Computed values

At the HISS level, an O vacancy near the interface of SiO$_{2}$ on polar 4H-SiC surfaces (3.1 Å into a-SiO$_{2}$ from interface 1, SiO$_{2}$/4H-SiC(0001) (Si face), 2 Si neighbors) (remark: one site in one model; shallow levels aren't counted) shows a stable charge state at the VBM of 4H-SiC of 2 e and a stable charge state for E$_{F}$ at the 4H-SiC conduction band minimum of 0.00 e.